DFT results

Q: What does HSE03 give for AgCuTl₂S₄ in I-4?
A: The calculated energy gap is 0.00 eV.

Q: What does GW (G0W0 from PBEsol) give for Sc₂GaAlN₄ in P3m1 (-3% biaxial strain in the (0001) plane)?
A: The calculated minimum direct band gap is 4.167 eV.

Q: What does HSE06@PBE give for Rb₄SnO₄ in P-1?
A: The calculated energy gap is 3.70 eV.

Task: estimate the DFT-PBE result for TaNbVN₃ in P-6 (remark: doubtful: it includes the strain energy of another functional's geometry).
Answer: enthalpy of formation -1.12 eV atom⁻¹